First-principles data

compound  symmetry  case  theory  remark  result
α-Al2O3  No. 167  Ir in an interstitial position, total magnetic moment 1 μB for q = 0 and 0 μB for q = -1, metastable configuration at q = 0  HISS  one charge is never the lowest (negative U); this method missed its lab check  transition level above valence band (0/-1) 5.94 eV; transition level below conduction band (0/-1) 3.50 eV
m-ZrO2(-111) hydroxylated with 4.5 bridging OH nm⁻²  -  reaction [C2H3O2]* + Zr(NMe2)4 → NMe2* + [C2H3O2]Zr(NMe2)3* (Zr(NMe2)4 = tetrakis(dimethylamido)zirconium) at a full inhibitor layer of acetic acid (bound by AcOH + OH* → C2H3O2* + H2O; 4.5 per nm²), less one molecule per cell,, slab cell with a surface area of 1.33 nm²  rev-vdW-DF2//r2SCAN+rVV10  not checked against measurements; in the adsorbed product the ligand only bridges to the surface  reaction energy (from the separated reactants to the adsorbed products) -0.29 eV